Ba2AuN2 in C2/c; r²SCAN; smallest interatomic separation: 1.272 Å
tetragonal Rh3CuAl2 in No. 123, neutral Cu monovacancy (V_Cu), simulation box of 24 atoms; HSE; mean density of states in a window of roughly ±0.4 eV centred on EF: 0.387 states/eV per atom
orthorhombic YScN2 in No. 47; EV93 (remark: doubtful: the gap is so narrow that the bands may be inverted); harmonic mean of the directional hole effective masses: 0.372 mₑ
HfSeH2 in R3m; r²SCAN; lattice constant a: 3.475 Å; unit cell dimension c: 13.73 Å